First-principles data

crystal; system; theory; remark; result
bare TiN(100); reaction Co(CO)3(NO) → Co(CO)3* + NO*, 1.16 nm² cell; rev-vdW-DF2//r²SCAN+rVV10; "r2SCAN+rVV10 missed its lab check on barriers; the saddle may be that of another motion"; transition-state energy (relative to the separated reactants) -0.74 eV
bare Ru(0001); "reaction [C4H10O3P]H* + HfCl4 → [C4H10O3P]HfCl3* + HCl at a full inhibitor layer of butylphosphonic acid (bound by BuPO3H2 → PC4H10O3* + ½ H2; 5.7 per nm²), less one molecule per cell,, 1.57 nm² cell"; r²SCAN+rVV10; "not checked against measurements; a higher saddle may lie on the way; the reference layer relaxed to a lower form; the top may be a constrained point on the way into the layer"; transition-state energy (relative to the separated reactants) 0.44 eV
clean (111) surface of copper; "reaction C6H5S* + H2O → PhSH + OH* at a full inhibitor layer of benzenethiol (bound by PhSH → C6H5S* + ½ H2; 5.4 per nm²), cell footprint 1.48 nm²"; r²SCAN+rVV10; this method missed its lab check on layers' densities and losses; "transition-state energy (relative to the separated reactants) 0.69 eV; reaction energy (from the separated reactants to the adsorbed products) 0.58 eV; reaction energy (from the separated reactants to the separated products) 0.98 eV; desorption energy of the gaseous product 0.40 eV"
amorphous SiO2 surface with an OH density of 4.1 nm⁻²; "reaction [C2H3O2]* + Mo(MeCp)(CO)2(NO) → [C2H3O2]Mo(MeCp)(CO)(NO)* + CO (Mo(MeCp)(CO)2(NO) = dicarbonyl(methylcyclopentadienyl)(nitrosyl)molybdenum) at a full inhibitor layer of acetic acid (bound by AcOH + OH* → C2H3O2* + H2O; 3.4 per nm²), less one molecule per cell,, cell footprint 1.45 nm²"; r²SCAN+rVV10; "not checked against measurements; from a constrained structure, not a true saddle; one patch of a glass that a learned potential made; the slab has a lower form"; "transition-state energy (relative to the separated reactants) 0.86 eV; activation barrier (from the adsorbed state) 1.64 eV"